{"compound": "α-cristobalite SiO₂(101) surface with a single-silanol density of 4.9 nm⁻²", "system": "reaction O-AlMe(OiPr)* → O-AlHMe* + Me2C=O (β-hydride elimination; following O-H* + AlMe2(OiPr) → O-AlMe(OiPr)* + CH4; the grafted Al is bonded to one O and one OH of the surface), 1.63 nm² cell", "method": "ωB97M-V//r2SCAN+rVV10 with a CCSD(T) cluster correction", "remark": "not checked against measurements; a higher saddle may lie on the way", "activation barrier [eV]": 2.62, "energy barrier of the reverse surface reaction, from adsorbed products [eV]": 0.68, "Ea,overall incl. desorption (largest energy increase from any state to a later one) [eV]": 2.76}
{"compound": "(2×1)-reconstructed Si(100) surface with each dimer atom capped by a single Cl", "system": "etch step Cl2(g) → Cl (on the site's neighbour Si) + Cl (on the site's own Si), with the surface's Si-Si parted (the first reaction of Cl2 near the Si-O back bond of (*O)(*Si)(*SiCl)SiCl; O inserted in one of its back bonds), 1.18 nm² cell", "method": "HSE06-D3(BJ)//r2SCAN+rVV10", "remark": "r2SCAN+rVV10 missed its lab check on barriers; another bond may react more easily", "reaction barrier measured from the adsorbed initial state [eV]": 0.77, "TS energy relative to isolated reactants [eV]": 0.56, "reverse barrier [eV]": 2.84, "largest energy rise from any state to a later one on the reaction profile (overall barrier) [eV]": 0.77}